DFT results

Formula, Space group, Case, Functional, Remark, Result
bare Si(100) slab with p(2×2) dimer buckling, -, "C atom (in C4H10Al; bonded to 3 H and C; one of 2 alike) of reacted AlEt3 (split into C4H10Al (on Si) and C2H5 (on Si)), areal coverage of 0.85 per square nanometer", HSE06 ΔSCF on r²SCAN+rVV10 geometries, not checked against measurements; other products may be lower, core-level C 1s binding-energy shift (relative to C bonded to 3 H and C in gaseous AlEt3) -0.96 eV
Ru(EtCp) adsorbed on Al-terminated RuAl(100), -, -, r²SCAN+rVV10//rev-vdW-DF2, the same calculation in rev-vdW-DF2 missed its lab check, "formation energy (against Ru(s), CH4(g) and H2(g)) 6.75 eV"
two-atom system of uncharged H and Ge in free space, -, "μ < 0 if Ge is δ−, lowest-energy electronic solution found", scalar-relativistic r²SCAN, -, dipole moment (0.6 Å apart) -0.20 D; dipole moment (0.7 Å apart) -1.63 D; dipole moment (0.8 Å apart) -1.61 D; dipole moment (0.9 Å apart) -1.51 D; dipole moment (1 Å apart) -1.34 D; dipole moment (1.1 Å apart) -1.13 D
C14 Laves phase ZrRe2, -, crystal structure from r2SCAN, PBEsol + Boltzmann transport with a constant relaxation time, the same calculation in r2SCAN missed its lab check on Hall coefficients for a constant mean free path, ordinary weak-field Hall coefficient at 295 K (negative if electron-like) (field along a) -1.19 ×10⁻¹⁰ m³/C; ordinary weak-field Hall coefficient at 295 K (negative if electron-like) (field along c) 3.63 ×10⁻¹⁰ m³/C; ordinary weak-field Hall coefficient at 295 K (negative if electron-like) (averaged over directions) 0.420 ×10⁻¹⁰ m³/C
otherwise clean Ge(001)-2×1, -, "reaction C2H5* → H* + C2H4(g) (β-hydride elimination; the group's β H atom goes to a surface Ge atom that is two bonds from its site) at the two atoms of one dimer (Ge-C2H5 and Ge-H), 2.56 nm² cell", transition-state theory on rev-vdW-DF2//r²SCAN+rVV10, not checked against measurements; the products lie above the transition state, log10 of the rate constant of crossing the barrier in s⁻¹ (300 °C) -0.5; log10 of the rate constant of crossing the barrier in s⁻¹ (400 °C) 1.6; log10 of the rate constant of crossing the barrier in s⁻¹ (500 °C) 3.1
Hf1 O4 Si1, "I4_1/amd, No. 141", "vacancy–hydrogen defect pair (V_O–H_i), charge 0, spin 1/2, about Cs symmetry, nucleus: Si with 4 O at 1.62 to 1.63 Å, 3.6 Å from the atom with the most spin", DFT-HSE06, this charge is never the stable one, net spin on the atom (in its Voronoi cell) 0.010 electrons; net s spin on the atom (in its PAW sphere) 0.005 electrons; net p spin on the atom (in its PAW sphere) 0.002 electrons; net d spin on the atom (in its PAW sphere) 0.002 electrons
zinc-blende SiGe, F-43m, "vacancy of Si next to interstitial H, an ordered alloy, charge -1, spin 1, about C3v symmetry, nucleus: Si with 4 Ge at 2.40 to 2.43 Å, 2.43 Å from the atom with the most spin, mean of 6 alike", PBEsol on HSE06 geometries, -, net spin on the atom (in its Voronoi cell) 0.054 electrons
alpha-Al2O3, R-3c, "vacancy of Al, net spin 3 μB at charge 0 and 2 μB at charge -1", DFT-HSE06, the spin is unsure, transition level above valence band (0/-1) 1.52 eV; transition level below conduction band (0/-1) 6.60 eV
B3-type AlN with La at 8.33% cation-site occupancy, -, "zero pressure, one Al44La4N48 SQS", DFT-r2SCAN, not checked against measurements, energy relative to the wurtzite phase 53.9 meV per formula unit
CH3O(ads) on Mo(111), -, -, r²SCAN+rVV10//rev-vdW-DF2, the same calculation in rev-vdW-DF2 missed its lab check, "formation energy (against CH4(g), H2O(g) and H2(g)) -0.33 eV"
two-atom system of uncharged Mn and Au in free space, -, "state: lowest found, energy reference: free atoms", scalar-relativistic Hartree-Fock, not checked against measurements, interaction energy (1.3 Å apart) 48.94 eV; interaction energy (1.4 Å apart) 33.45 eV; interaction energy (1.5 Å apart) 22.12 eV; interaction energy (1.6 Å apart) 14.38 eV; interaction energy (1.8 Å apart) 5.649 eV; interaction energy (2 Å apart) 1.659 eV
two H sitting in one O vacancy of amorphous In-Ga-Zn oxide having In:Ga:Zn = 3:1:2, -, averaged across sites, HISS + transition-state theory with r²SCAN prefactors, a learned potential made the glass; not checked against measurements; in r2SCAN it would probably ionise first at some sites, "log10 of the lowest-barrier hop's rate per second (charge 0, H moves among the metals, at 100 °C) 3.2; log10 of the lowest-barrier hop's rate per second (charge 0, H moves among the metals, at 250 °C) 5.9; log10 of the lowest-barrier hop's rate per second (charge 0, H moves among the metals, at 400 °C) 7.3"
Si(001)/SiO2 interface, -, "Si dangling bond (backed by three Si, a model of the Pb1 centre) with B in place of the Si near the interface, 0.7 angstroms inside the silicon from interface 2", DFT-HSE06, one site in one model; this method missed its lab check, transition level above valence band of Si (0/-1) 0.94 eV
gas-phase reaction Si(OCH3)3(CH2CH2CH3) + Si(CH3)(OSiH3)3 → Si(CH3)(OCH3)2(CH2CH2CH3) + Si(OCH3)(OSiH3)3, -, second reactant: a molecular model of a methyl; surface modeled: a low-k organosilicate, transition-state theory with Eckart tunneling on r²SCAN-D4//ωB97X-D3(BJ), not checked against measurements, "log10 of the rate constant in cm³ molecule⁻¹ s⁻¹ (100 °C, high-pressure limit) -48.0; log10 of the rate constant in cm³ molecule⁻¹ s⁻¹ (200 °C, high-pressure limit) -41.8; log10 of the rate constant in cm³ molecule⁻¹ s⁻¹ (300 °C, high-pressure limit) -37.7; log10 of the rate constant in cm³ molecule⁻¹ s⁻¹ (400 °C, high-pressure limit) -34.8"
AlN(0001) with NH2 and NH3 coadsorbed in a 3:1 ratio and occupying all top-layer Al sites, -, "band of the wag of NH2 bonded to Al (mixed with the rock of NH2 bonded to Al; the 2nd highest in wavenumber of 3 such; 2 modes per cell), 1.0 nm² per periodic cell", r²SCAN+rVV10, the slab has an unscreened polarization field, harmonic wavenumber (intensity-weighted mean) 706 cm-1
the reaction SiH2F2* → SiH2F* + F* on Ru(0001), -, -, r²SCAN+rVV10//rev-vdW-DF2, "the same calculation in rev-vdW-DF2 missed its lab check; the path may rise further; it probably has a faster way to split; only an estimate, as no saddle converged; a reactant or product has no intact minimum", energy of the transition state relative to the gas-phase reactant -0.28 eV
OH-terminated amorphous SiO2 (4.1 OH nm⁻²), -, "reaction O-H* + HfCl4 → O-HfCl3* + HCl at a full inhibitor layer of bis(dimethylamino)dimethylsilane (bound by SiMe2(NMe2)2 + H* → SiC4H12N* + C2H7N; 2.1 per nm²), lateral cell area 1.45 nm², under 10 Pa of gas", transition-state theory on r²SCAN+rVV10, not checked against measurements; one patch of a glass that a learned potential made; the slab has a lower form; with estimated vibrations, Arrhenius activation energy of desorption of the gaseous product (250 °C) 0.40 eV; log10 of the prefactor of desorption of the gaseous product in s⁻¹ (250 °C) 15.6; log10 of the rate constant of desorption of the gaseous product in s⁻¹ (250 °C) 11.8
"Cl adsorbed on clean TiN(100), coverage 16.8 nm⁻²", -, 0.71 nm² slab cell, r²SCAN+rVV10, "a rebuilt layer, which a real surface needn't reach; the slab may be too thin", mean Bader charge (added Cl bonded to 1 Ti) -0.49 e; mean Cl-Ti bond length (added Cl bonded to 1 Ti) 2.195 Å
second transition state in the aqueous cleavage of the Si-N bond of Si(NH2)2F-NHSiH3 (a cluster model of silicon nitride) by HF with H3O⁺, -, "3 further explicit waters, etchant at 1 mol/L, its parts already together, associative path; at this point: Si-O forms", B3LYP-D4/C-PCM, -, Si-N distance (bond to the leaving group) 1.704 Å; magnitude of the imaginary frequency 71 cm-1; Si-O distance (forming bond) 2.846 Å; angle between the forming bond and the bond to the leaving group 177 degrees
a-InGaZnO (In:Ga:Zn = 3:2:1), -, "O atom (bonded to 3 In and 1 Zn; to 3 In without the defect; 2.90 Å from the defect) at an O vacancy (charge 0; the missing O was bonded to 3 In and 1 Ga; nearest metals In at 1.4 Å, Ga at 2.1 Å, In at 2.3 Å, In at 2.6 Å and Zn at 3.3 Å)", DFT-r2SCAN, not checked against measurements; a learned potential made the glass; it may ionize in a larger cell; with the core hole its sign may differ, initial-state O 1s binding-energy shift (relative to its element's mean in the defect-free film) 0.03 eV; initial-state O 1s binding-energy shift (relative to the same atom without the defect) 0.17 eV
low-density amorphous structure of InGaZnO4 at 5.53 grams per cubic centimetre, -, "O atom (bonded to 1 In and 2 Ga; 2.29 Å from the defect) at an O vacancy holding two H (charge +2; as one H on metal and a hydroxyl; the missing O was bonded to 1 In, 1 Ga and 1 Zn; nearest metals Zn at 1.9 Å, In at 2.1 Å, Ga at 2.7 Å, Zn at 3.4 Å and Zn at 3.4 Å)", DFT-r2SCAN, such values missed their lab check; a learned potential made the glass, quadrupole coupling C_Q of ¹⁷O 5.18 MHz; field-gradient asymmetry η 0.34
surface-bound CH3C(CH2)NCCH2 on silicon-terminated NiSi2(111), -, -, detailed balance with unit sticking on optB88-vdW//rev-vdW-DF2, the same calculation in rev-vdW-DF2 missed its lab check on binding energies, log10 of the desorption rate constant in s⁻¹ (200 °C) -5.3; log10 of the desorption rate constant in s⁻¹ (300 °C) -0.9; log10 of the desorption rate constant in s⁻¹ (400 °C) 2.1
beta-SiC, -, "zinc-on-carbon substitution (Zn_C), q = +4, Zn relaxed into a vacancy–Zn_i-like complex, phonon–electron scattering omitted, n_def = 1 × 10^20 cm^-3", r²SCAN + T-matrix and Boltzmann transport, this method missed its lab check on dopants that give free carriers; the defect's scattering is probably a little low, mean phonon-defect scattering rate from the force-constant change alone (2 THz) 0.49 ns⁻¹; mean phonon-defect scattering rate from the force-constant change alone (3 THz) 3.4 ns⁻¹; mean phonon-defect scattering rate from the force-constant change alone (4 THz) 19 ns⁻¹; mean phonon-defect scattering rate from the force-constant change alone (6 THz) 290 ns⁻¹; mean phonon-defect scattering rate from the force-constant change alone (8 THz) 170 ns⁻¹; mean phonon-defect scattering rate from the force-constant change alone (12 THz) 140 ns⁻¹
gaseous MoO2Cl2(py)⁻, -, "doublet, anion of: dichlorodioxo(pyridine)molybdenum", ωB97X-D3(BJ), -, Mo-O distance (center to ligand) 1.713 Å; shortest Mo-Cl distance (center to ligand) 2.388 Å; longest Mo-Cl distance (center to ligand) 2.393 Å; Mo-N distance 2.311 Å; Cl-Mo-Cl angle 93 degrees; smallest Cl-Mo-N angle 82 degrees